Calculated properties

| Crystal | System | Functional | Remark | Result |
|---|---|---|---|---|
| clean copper (111) surface | reaction Ru(tmm)(CO)3 → Ru(CO)3* + tmm* (Ru(tmm)(CO)3 = tricarbonyl(trimethylenemethane)ruthenium) at a full inhibitor layer of butyltrihydroxysilane (bound by Si(nBu)(OH)3 → SiC4H11O3* + ½ H2; 5.4 per nm²), less one molecule per cell,, surface cell area 1.48 nm², p = 10 Pa | transition-state theory on r²SCAN+rVV10 | not checked against measurements; a lower path may exist; a surface atom is drawn up, over an unknown barrier; from a constrained structure, not a true saddle; its electronic state is in doubt; the final products' energy is unknown; the inhibitors move aside, over an unknown barrier; the reference layer relaxed to a lower form; with estimated vibrations | common logarithm of the net per-site reaction rate in s⁻¹ at 150 °C, competition from other reactions ignored -44.8; common logarithm of the net per-site reaction rate in s⁻¹ at 250 °C, competition from other reactions ignored -36.4; common logarithm of the net per-site reaction rate in s⁻¹ at 350 °C, competition from other reactions ignored -30.6 |
| bare Ru(0001) | reaction RuO4 → RuO3* + O* at a full inhibitor layer of butanoic acid (bound by nPrCOOH → C4H7O2* + ½ H2; 6.3 per nm²), 1.57 nm² cell | r²SCAN+rVV10 | not checked against measurements; from a constrained structure, not a true saddle; the inhibitors move aside, over an unknown barrier; the top may be a constrained point on the way into the layer | apparent barrier (transition state vs. separated reactants) 1.70 eV; shift of the transition-state energy by the inhibitor, inhibited less uninhibited surface, each at its best site 6.97 eV |
| pristine (100) surface of TiN | reaction Ru(tmm)(CO)3 → Ru(tmm)(CO)2* + CO* (Ru(tmm)(CO)3 = tricarbonyl(trimethylenemethane)ruthenium) at a full inhibitor layer of dichlorodimethylsilane (bound by SiMe2Cl2 → SiC2H6Cl* + Cl*; 1.7 per nm²), less one molecule per cell,, surface cell area 1.78 nm², p = 10 Pa | transition-state theory on rev-vdW-DF2//r²SCAN+rVV10 | not checked against measurements; from a constrained structure, not a true saddle; its electronic state is in doubt; the product can fall back, so it assumes a further step that takes 1 s; with estimated vibrations | common logarithm of the net per-site reaction rate in s⁻¹ at 150 °C, competition from other reactions ignored -13.4; common logarithm of the net per-site reaction rate in s⁻¹ at 250 °C, competition from other reactions ignored -13.5; common logarithm of the net per-site reaction rate in s⁻¹ at 350 °C, competition from other reactions ignored -13.5 |
| a-HfO2 with an OH site density of 6.7 sites/nm² | reaction O-[C3H9Si]* + HfCp(OMe)3 → O-Hf(C5H5)(OMe)2* + [C3H9Si]OMe (HfCp(OMe)3 = (cyclopentadienyl)trimethoxohafnium) at a full inhibitor layer of (dimethylamino)trimethylsilane (bound by SiMe3(NMe2) + H* → SiC3H9* + C2H7N; 2.5 per nm²), less one molecule per cell,, 1.19 nm² of surface per supercell | ωB97M-V//r²SCAN+rVV10 | not checked against measurements; from a constrained structure, not a true saddle; one patch of a glass that a learned potential made | apparent barrier (transition state vs. separated reactants) -0.59 eV; activation energy from the adsorbed state 1.18 eV |